Calculated properties

Formula	Symmetry	Case	Functional	Result
orthorhombic LaNbO4	Pmc2_1	-	DFT (PBE)	direction-averaged hole mass mh (harmonic mean) 1.349 m₀
HfWO4	Cmmm	-2% uniaxial strain along [001]	DFT (PBE)	electronic DOS in a window of about ±0.2 eV centered on the Fermi energy 0.695 states/eV per atom; energy relative to the unstrained structure 2.731 meV/atom; σ (uniaxial, tension positive) -3.900 GPa
orthorhombic BaPbHf2O6	Pmm2	-	HSE06@PBE	theoretical band gap Eg 4.98 eV
orthorhombic SnSi2CGe2	Imm2	under uniaxial strain of +2.4% in the [010] direction, other dimensions fixed	PET-OMAD-S (machine-learned potential)	energy relative to the unstrained structure 5.874 meV/atom; σ (uniaxial, tension positive) 4.094 GPa
trigonal AgAuO2	P-3m1	-	DFT (PBEsol)	volume 13.4 Å³/atom
ZrSnS2Se2	-	isolated sheet	DFT (PBEsol)	lattice parameter a 3.650 Å; cell length b 6.566 Å; average nearest-neighbor distance ⟨dNN⟩ 2.583 Å; geometric thickness (center to center of the outermost atoms) 3.201 Å
orthorhombic ZrMoTi2Si4	Pmmm	-	BLYP	electronic DOS in a window of about ±0.2 eV centered on the Fermi energy 0.552 states/eV per atom
Sn3Ge3N8	R-3m	-	SevenNet-0 (machine-learned potential)	GH 81.75 GPa; Young's modulus E in the Hill approximation 211.7 GPa; C11 299.0 GPa; C12 116.1 GPa; C13 95.08 GPa; C33 338.0 GPa